First-principles data

[r2SCAN meta-GGA] indium gallium oxide (amorphous, 2 In per 1 Ga), Ga atom (bonded to 5 O at 1.87 to 2.04 Å), non-defective cell, melt-quench realization 4 (remark: such values missed their lab check; a learned potential made the glass): quadrupole coupling C_Q of ⁷¹Ga = 14.6 MHz, field-gradient asymmetry η = 0.69
[HSE06 on r2SCAN geometries] indium gallium oxide (amorphous, 1 In per 5 Ga), Ga atom (bonded to 4 O at 1.81 to 1.84 Å), non-defective cell, melt-quench realization 3 (remark: such values missed their lab check; a learned potential made the glass): quadrupole coupling C_Q of ⁷¹Ga = 16.1 MHz
[HSE06 on r2SCAN geometries] indium gallium oxide (amorphous, 1 In per 2 Ga), Ga atom (bonded to 4 O; 3.76 Å from the defect) at interstitial H (charge -1; as H on metal; nearest metals Ga at 1.7 Å, In at 2.1 Å, Ga at 2.5 Å, Ga at 3.1 Å and Ga at 3.4 Å) (remark: such values missed their lab check; a learned potential made the glass; usually not the lowest form at this charge; the sign means little, as η is near 1): quadrupole coupling C_Q of ⁷¹Ga = 12.3 MHz
[HSE06 on r2SCAN geometries] amorphous Ga-Zn oxide (Ga:Zn = 2:1), Ga atom (bonded to 4 O; 3.78 Å from the defect) at an O vacancy (charge +2; the missing O was bonded to 3 Ga; nearest metals Ga at 2.0 Å, Ga at 2.5 Å, Ga at 3.1 Å, Ga at 3.5 Å and Ga at 3.5 Å) (remark: such values missed their lab check; a learned potential made the glass): quadrupole coupling C_Q of ⁷¹Ga = 18.3 MHz
[HSE06 on r2SCAN geometries] gallium zinc oxide (amorphous, 1 Ga per 1 Zn), Ga atom (bonded to 4 O; 3.41 Å from the defect) at interstitial H (charge -1; as H on metal; nearest metals Ga at 1.6 Å, Ga at 2.5 Å, Zn at 2.7 Å, Ga at 2.8 Å and Zn at 3.0 Å) (remark: such values missed their lab check; a learned potential made the glass; usually not the lowest form at this charge; includes a lasting rearrangement of the glass): quadrupole coupling C_Q of ⁷¹Ga = 20.9 MHz
[HSE06 on r2SCAN geometries] In-Ga-Zn oxide (amorphous, 1:4:1 metal atomic ratio), Ga atom (bonded to 4 O at 1.82 to 1.86 Å) (the 2nd highest in coupling of 3 such), non-defective cell, melt-quench realization 3 (remark: such values missed their lab check; a learned potential made the glass): quadrupole coupling C_Q of ⁷¹Ga = 16.7 MHz
[r2SCAN meta-GGA] gallium zinc oxide (amorphous, 5 Ga per 1 Zn), Ga atom (bonded to 5 O; 3.52 Å from the defect) at an O vacancy holding one H (charge -1; as H on metal; the missing O was bonded to 2 Ga and 1 Zn; nearest metals Ga at 1.4 Å, Ga at 1.8 Å, Zn at 2.8 Å, Ga at 3.2 Å and Ga at 3.3 Å) (remark: such values missed their lab check; a learned potential made the glass; metals trap two of the electrons): quadrupole coupling C_Q of ⁷¹Ga = -13.9 MHz, field-gradient asymmetry η = 0.71
[r2SCAN meta-GGA] amorphous Ga2O3, Ga atom (bonded to 5 O; 3.79 Å from the defect) at interstitial H (charge -1; as H on metal; nearest metals Ga at 1.6 Å, Ga at 2.8 Å, Ga at 2.9 Å, Ga at 3.0 Å and Ga at 3.2 Å) (remark: such values missed their lab check; a learned potential made the glass; usually not the lowest form at this charge): quadrupole coupling C_Q of ⁷¹Ga = -13.2 MHz, field-gradient asymmetry η = 0.55
[r2SCAN meta-GGA] In-Ga-Zn oxide (amorphous, 2:3:1 metal atomic ratio), Ga atom (bonded to 4 O; 3.59 Å from the defect) at an O vacancy with one H 2.9 Å away (charge -1; as H on metal; the missing O was bonded to 1 In and 2 Ga; the metals nearest to the vacant site are Ga at 1.4 Å, Ga at 1.6 Å, In at 2.2 Å, Ga at 2.8 Å and Ga at 3.5 Å) (remark: such values missed their lab check; a learned potential made the glass; metals trap two of the electrons, and in HSE06 such forms are almost never as stable as charge +1): quadrupole coupling C_Q of ⁷¹Ga = 20.4 MHz, field-gradient asymmetry η = 0.66
[LAK on r2SCAN geometries] amorphous In-Ga-Zn oxide (In:Ga:Zn = 1:2:1), Ga atom (neighbours O at 1.87, 1.90 and 1.92 Å; H at 1.57 Å; nearest metal Zn at 3.00 Å; 1.57 Å from the defect) at an O vacancy holding one H (charge +1; as H on metal; the missing O was bonded to 2 Ga and 1 Zn; nearest metals Ga at 1.6 Å, Zn at 2.6 Å, Ga at 2.7 Å, Ga at 2.9 Å and Ga at 3.1 Å) (remark: such values missed their lab check; a learned potential made the glass): quadrupole coupling C_Q of ⁷¹Ga = 28.9 MHz, field-gradient asymmetry η = 0.71